Simulation summary

At the DFT (r2SCAN) level, an O atom (bonded to 2 In and 1 Ga; 2.94 Å from the defect) at an O vacancy holding one H (charge -1; as H on metal; the missing O was bonded to 2 In and 1 Ga; nearest metals Ga at 2.1 Å, Ga at 2.3 Å, In at 2.6 Å, In at 2.8 Å and In at 3.5 Å) in a-InGaZnO4 (remark: such values missed their lab check; a learned potential made the glass; it may ionize in a larger cell; metals trap two of the electrons, and in HSE06 such forms are almost never as stable as charge +1) shows an electric quadrupole coupling constant C_Q of the O-17 nucleus of 4.82 MHz and an asymmetry ηQ of the quadrupole coupling tensor of 0.22.